Calculated properties

With LDA, we obtain for the (10-10) surface of Fe7GaAl4 (P-3m1) (7.0 Å film) (remark: doubtful: the cells may differ in a second way, such as a distortion that only some of them made, so their differences needn't come from the stated change) a net moment of 1.19 μB/atom.

With HSE06, we obtain for a (11-20)-oriented surface of Co5Cu (P-6m2) (4.9 Å film) (remark: doubtful: the run may have ended in a false, metastable or unconverged electronic or spin state) a net moment of 1.67 μB/atom.

Calculations on a (101)-oriented surface of manganese aluminum (I41/amd) (6.6 Å film) with PBEsol+SOC yield a net moment of 1.48 μB/atom.

Calculations on Co2NiAl3 (P3m1) with PBEsol+SOC yield a net moment of 0.39 μB/atom.

With r²SCAN+rVV10, we obtain for a (100)-oriented surface of K2CuVSe4 (Fddd) (4.2 Å film) a net moment of 0.25 μB/atom.

With HISS, we obtain for CrCoNiPt (Pmmm) a net moment of 1.84 μB/atom.

Calculations on Cr2Rh3Zn (P4/mmm) with vdW-DF-C09 yield a net moment of 0.88 μB/atom.

Calculations on a (010)-oriented surface of HfNb2TiO8 (Cmm2) (10.1 Å film) with PBEsol (remark: doubtful: the cells may differ in a second way, such as a distortion that only some of them made, so their differences needn't come from the stated change) yield a net moment of 0.10 μB/atom.

Calculations on a (110)-oriented surface of Co3CuAl4 (P2/m) (4.6 Å film) with PBEsol+SOC yield a net moment of 0.15 μB/atom.

Calculations on Ba2VSeS3 (P21) with r²SCAN yield a net moment of 0.14 μB/atom.

With PBEsol, we obtain for the (100) surface of Mn3Ga2Al (Cmmm) (5.7 Å film) a net moment of 1.33 μB/atom.

Calculations on the (001) surface of Fe4Pt2Pd3 (C2/m) (15.3 Å film) with HSE06 yield a net moment of 1.70 μB/atom.

Calculations on a (001)-oriented surface of Pt5NiCu6 (Immm) (5.7 Å film) with PBEsol yield a net moment of 0.09 μB/atom.

Calculations on Ba2MnSi3 (Fmmm) with LDA yield a net moment of 0.63 μB/atom.

Calculations on a (110)-oriented surface of HfTiMnRh (P4mm) (8.7 Å film) with PBEsol yield a net moment of 0.22 μB/atom.

Calculations on LiMnZrS4 (Imma) with HSE06 yield a net moment of 0.57 μB/atom.

With HSE06, we obtain for a two-dimensional crystal of Li2OsCl6 (R-3) (2 layers) a net moment of 0.22 μB/atom.

With HISS, we obtain for a (110)-oriented surface of MgMnF4 (C2/c) (9.2 Å film) a net moment of 0.83 μB/atom.

With r²SCAN+rVV10, we obtain for the (010) surface of CoPt5 (Cmmm) (17.4 Å film) a net moment of 0.57 μB/atom.

With PBEsol, we obtain for BaRu2O8 (C2/m) a net moment of 0.18 μB/atom.

Calculations on a (10-10)-oriented surface of CsVI3 (P63/mmc) (20.7 Å film) with PBEsol+U (remark: not the ground state) yield a net moment of 0.60 μB/atom.

With LDA, we obtain for a (110)-oriented surface of V2IrTe6 (C2/m) (7.7 Å film) a net moment of 0.24 μB/atom.

With vdW-DF2, we obtain for a (110)-oriented surface of Co2CuAl2 (I4/mmm) (8.0 Å film) a net moment of 0.45 μB/atom.

Calculations on the (110) surface of NaBa2RuO6 (Fm-3m) (11.6 Å film) with r²SCAN yield a net moment of 0.10 μB/atom.

With HISS, we obtain for a (11-20)-oriented surface of Mg2NiO3 (P-3m1) (7.5 Å film) a net moment of 0.33 μB/atom.

With HSE06, we obtain for a (0001)-oriented surface of triiron silicide (P63/mmc) (8.1 Å film) a net moment of 2.02 μB/atom.

With r²SCAN, we obtain for a (11-20)-oriented surface of Cr2TaNbC4 (R-3m) (6.1 Å film) a net moment of 0.68 μB/atom.

With HSE06, we obtain for FePt3Cu2 (Cmmm) a net moment of 0.74 μB/atom.

With r²SCAN, we obtain for the (001) surface of FeSbTe (P21/c) (5.9 Å film) a net moment of 0.72 μB/atom.

Calculations on Fe4NiPt3 (I4/mmm) with PBEsol yield a net moment of 1.60 μB/atom.

Calculations on the (110) surface of NpO2 (Fm-3m) (9.4 Å film) with TASK yield a net moment of 1.00 μB/atom.

Calculations on PrPd2Si2 (I4/mmm) with GAM (remark: not the ground state) yield a net moment of 0.50 μB/atom.